compound & space group & case & method & result & measured \\
\hline
Zn2MgGdN16H32Cl8 & P2/m & - & r2SCAN+rVV10 & density 2.41 g/cm³; energy above competing phases 179 meV/atom; cohesive energy 3.40 eV/atom & - \\
Ga6AuBiBa4Se10S6 & Pm & - & DFT (r2SCAN) & density 4.84 g/cm³; energy above competing phases 80 meV/atom; cohesive energy 3.79 eV/atom & - \\
Mg3NF3 & Pm-3m & - & r2SCAN+rVV10 & density 3.24 g/cm³; energy above competing phases -16 meV/atom; cohesive energy 4.70 eV/atom & density 3.18 g/cm³ (cubic, X-ray density, powder X-ray diffraction) \\
LiNb2O4N & Cmcm & - & DFT (r2SCAN) & density 4.49 g/cm³; cohesive energy 6.25 eV/atom & - \\
PdHoSb & Pnma & - & DFT (r2SCAN) & density 9.99 g/cm³; energy above competing phases 104 meV/atom; states at Fermi level 0.05 per eV per atom & - \\
Al3Nb2Sc & Cmmm & - & DFT (r2SCAN) & density 4.97 g/cm³; energy above competing phases 83 meV/atom; cohesive energy 4.97 eV/atom; states at Fermi level 0.56 per eV per atom & - \\
ReW4 & I4/m & - & DFT (r2SCAN) & density 19.52 g/cm³; energy above competing phases 27 meV/atom; cohesive energy 7.86 eV/atom; states at Fermi level 0.65 per eV per atom & - \\
Co2N & Pbcn & - & DFT (r2SCAN) & density 7.98 g/cm³; energy above competing phases 204 meV/atom; cohesive energy 4.55 eV/atom; states at Fermi level 0.75 per eV per atom & Co2N (Pnnm): density 7.66 g/cm³ (X-ray density) \\
GaAsO4 & I-4 & - & DFT (r2SCAN) & density 3.57 g/cm³; energy above competing phases 15 meV/atom; cohesive energy 4.48 eV/atom & GaAsO4 (hexagonal, P3121): density 4.2 g/cm³ \\
Li4Bi3SbSe8 & P3m1 & - & r2SCAN+rVV10 & density 5.64 g/cm³; energy above competing phases 25 meV/atom; cohesive energy 3.17 eV/atom & - \\
Na3Ru4O12 & R-3 & - & DFT (r2SCAN) & density 4.24 g/cm³; energy above competing phases 36 meV/atom; cohesive energy 4.56 eV/atom; states at Fermi level 0.29 per eV per atom & - \\
ordered Ga0.8Al0.2N & I-4m2 & - & r2SCAN+rVV10 & density 5.62 g/cm³; energy above competing phases 11 meV/atom; cohesive energy 4.88 eV/atom & - \\
Lu4SeSI4 & R-3m & - & r2SCAN+D4 & density 7.54 g/cm³; energy above competing phases 10 meV/atom; states at Fermi level 0.26 per eV per atom & - \\
Zr2KSe4 & Cmcm & - & r2SCAN+rVV10 & density 4.34 g/cm³; cohesive energy 4.94 eV/atom; states at Fermi level 0.186 per eV per atom & - \\
CoMnSc & P4mm & - & DFT (r2SCAN) & density 5.63 g/cm³; energy above competing phases 48 meV/atom; cohesive energy 4.19 eV/atom; states at Fermi level 0.40 per eV per atom & - \\
Ti17Ru31Ge16 & I-43m & - & DFT (r2SCAN) & density 9.59 g/cm³; energy above competing phases 20 meV/atom; cohesive energy 6.01 eV/atom; states at Fermi level 0.09 per eV per atom & - \\
Hf2CaN3 & P63/mmc & - & r2SCAN+rVV10 & density 9.69 g/cm³; energy above competing phases 119 meV/atom; cohesive energy 6.85 eV/atom; states at Fermi level 0.25 per eV per atom & - \\
Heusler Ni2HfAl & Fm-3m & - & DFT (r2SCAN) & density 9.72 g/cm³; energy above competing phases 17 meV/atom; cohesive energy 5.45 eV/atom; states at Fermi level 0.67 per eV per atom & - \\
PbInNb16Si6C8 & P-6 & - & DFT (r2SCAN) & density 7.42 g/cm³; energy above competing phases 109 meV/atom; cohesive energy 6.70 eV/atom; states at Fermi level 0.38 per eV per atom & - \\
Rh3Pd4As10P4 & P21/c & - & DFT (r2SCAN) & density 7.41 g/cm³; energy above competing phases 30 meV/atom; cohesive energy 4.02 eV/atom; states at Fermi level 0.22 per eV per atom & - \\
Bi2Zr10Sr2N5 & I-4m2 & - & DFT (r2SCAN) & density 6.94 g/cm³; energy above competing phases 45 meV/atom; cohesive energy 5.96 eV/atom; states at Fermi level 0.46 per eV per atom & - \\
Ti3Ru6AlSi2 & Immm & - & DFT (r2SCAN) & density 8.58 g/cm³; energy above competing phases -5 meV/atom; cohesive energy 6.33 eV/atom; states at Fermi level 0.44 per eV per atom & - \\
Mo8Be2Li5Si12B2N32 & C2/m & - & r2SCAN+rVV10 & density 4.68 g/cm³; cohesive energy 5.84 eV/atom; states at Fermi level 0.039 per eV per atom & - \\
ZrSb & Cmcm & - & DFT (r2SCAN) & density 7.35 g/cm³; energy above competing phases 171 meV/atom; cohesive energy 4.75 eV/atom; states at Fermi level 0.70 per eV per atom & - \\
Sc8CaSiS10 & P-1 & - & DFT (r2SCAN) & density 3.04 g/cm³; energy above competing phases 31 meV/atom; cohesive energy 5.51 eV/atom; states at Fermi level 0.25 per eV per atom & - \\
Rb2MgAlGe2 & Pmma & - & DFT (r2SCAN) & density 3.08 g/cm³; energy above competing phases 150 meV/atom; cohesive energy 2.53 eV/atom; states at Fermi level 0.47 per eV per atom & - \\
Y3Zr2PbSn2 & Cmcm & - & DFT (r2SCAN) & density 7.09 g/cm³; energy above competing phases 22 meV/atom; cohesive energy 4.85 eV/atom; states at Fermi level 0.65 per eV per atom & - \\
B4As2O9 & P3 & - & DFT (r2SCAN) & density 2.66 g/cm³; energy above competing phases 54 meV/atom; cohesive energy 5.77 eV/atom & - \\
InY3Se6 & Pnnm & - & DFT (r2SCAN) & density 5.81 g/cm³; energy above competing phases 32 meV/atom; cohesive energy 4.78 eV/atom & - \\
LaNdS2 & R-3m & no spin & DFT (r2SCAN) & density 5.85 g/cm³; states at Fermi level 0.508 per eV per atom & - \\
InVO4 & Pnma & - & r2SCAN+rVV10 & density 4.70 g/cm³; energy above competing phases 15 meV/atom; cohesive energy 5.46 eV/atom & InVO4 (phase not stated): density 4.61 g/cm³ (crystalline phase) \\
GaSr4NaAs2Te3 & C2/c & - & r2SCAN+rVV10 & density 4.69 g/cm³; energy above competing phases 26 meV/atom; cohesive energy 3.81 eV/atom & - \\